{"formula": "CrSnSe₃ (chromium tin selenide)", "sg": "#11", "case": "(001) facet, outermost layer Se, subsurface Se and Sn", "xc": "r2SCAN+rVV10", "WF [eV]": 5.44}
{"formula": "Cr3Si-type Mo₃Al", "case": "(110) facet, outermost layer Al, subsurface Mo", "xc": "DFT-r2SCAN", "WF [eV]": 4.28}
{"formula": "In4Sb3Se", "sg": "I-42m", "case": "(110) surface, ending in In2Sb2 over In2SbSe", "xc": "r2SCAN+rVV10", "WF [eV]": 4.09}
{"formula": "Ta11Ru", "sg": "Immm", "case": "(011) surface, ending in Ta over Ru", "xc": "DFT-r2SCAN", "WF [eV]": 3.86}
{"formula": "Sc9Mg3O2", "sg": "P-3m1", "case": "(0001) surface, ending in Sc3Mg over O", "xc": "DFT-r2SCAN", "WF [eV]": 3.92}
{"formula": "ThRhSn", "sg": "P-62m", "case": "(11-21) surface, ending in 2 Rh over 2 Th", "xc": "DFT-r2SCAN", "WF [eV]": 3.37}
{"formula": "intermetallic LaPdTl", "sg": "#189", "case": "(11-21) facet, outermost layer PdTl, subsurface La", "xc": "DFT-r2SCAN", "WF [eV]": 3.62}
{"formula": "Be", "sg": "#194", "case": "(10-11) facet, outermost layer Be, subsurface Be", "xc": "DFT-r2SCAN", "WF [eV]": 5.08, "expt.": "Be (P63/mmc): work function 5 eV (photoelectric effect)"}
{"formula": "LaRu₂Al₂B (lanthanum ruthenium aluminum boride)", "sg": "#123", "case": "(100) facet, outermost layer LaRuB, subsurface RuAl₂", "xc": "DFT-r2SCAN", "WF [eV]": 3.56}
{"formula": "TiAu", "sg": "P4/mmm", "case": "(100) surface, ending in Au over Ti", "xc": "DFT-r2SCAN", "WF [eV]": 4.98}
{"formula": "Zr₂Fe₃Ge (zirconium iron germanide)", "sg": "#194", "case": "(0001) facet, outermost layer Zr, subsurface 3 Fe", "xc": "DFT-r2SCAN", "WF [eV]": 2.64}
{"formula": "intermetallic MgMnPd₆", "sg": "#107", "case": "(101) facet, outermost layer Pd, subsurface Pd, Pd, Pd, Pd and Mn", "xc": "DFT-r2SCAN", "WF [eV]": 4.81}
{"formula": "Sc₆IrSb₂ (scandium iridium antimonide)", "sg": "#189", "case": "(11-20) facet, outermost layer 2 Sc, subsurface IrSb₂", "xc": "DFT-r2SCAN", "WF [eV]": 3.26}
{"formula": "Y2Al", "sg": "Pnma", "case": "(100) surface, ending in Y over Y", "xc": "DFT-r2SCAN", "WF [eV]": 2.56}
{"formula": "beta-MoSi2", "sg": "P6222", "case": "(10-10) surface, ending in half a plane of Mo over 2 Si", "xc": "DFT-r2SCAN", "WF [eV]": 4.04, "expt.": "MoSi2 (I4/mmm): work function 4.73 eV"}
{"formula": "MgPd4Cu3", "sg": "P4/mmm", "case": "(001) surface, ending in MgCu over 2 Pd", "xc": "DFT-r2SCAN", "WF [eV]": 3.40}
{"formula": "Fe6Ge2B", "sg": "P-62m", "case": "(0001) surface, ending in Fe3B over Fe3Ge2", "xc": "DFT-r2SCAN", "WF [eV]": 3.52}
{"formula": "intermetallic Tb₄Bi₃", "sg": "#220", "case": "(110) facet, outermost layer half a layer of Tb, subsurface Bi", "xc": "r2SCAN+rVV10", "WF [eV]": 3.12}
{"formula": "SrHgSn", "sg": "P63mc", "case": "(0001) surface, ending in Hg over Sn", "xc": "DFT-r2SCAN", "WF [eV]": 4.39}
{"formula": "La2Ni5C3", "sg": "P4/mbm", "case": "(110) surface, ending in half a plane of Ni over La", "xc": "DFT-r2SCAN", "WF [eV]": 3.64}
{"formula": "intermetallic SrPdPtBi₂", "sg": "#11", "case": "(001) facet, outermost layer half a layer of Sr, subsurface Bi", "xc": "r2SCAN+rVV10", "WF [eV]": 2.30}
{"formula": "NdIrSi (neodymium iridium silicide)", "sg": "#198", "case": "(110) facet, outermost layer 2 Nd, subsurface NdIrSi", "xc": "DFT-r2SCAN", "WF [eV]": 2.54}
{"formula": "Ba₃Pd₂Sb₄ (barium palladium antimonide)", "sg": "#12", "case": "(100) facet, outermost layer Ba, subsurface Sb", "xc": "r2SCAN+rVV10", "WF [eV]": 2.39}
{"formula": "Ir₃B₂ (iridium boride)", "sg": "#74", "case": "(013) facet, outermost layer half a layer of Ir, subsurface B", "xc": "DFT-r2SCAN", "WF [eV]": 5.27}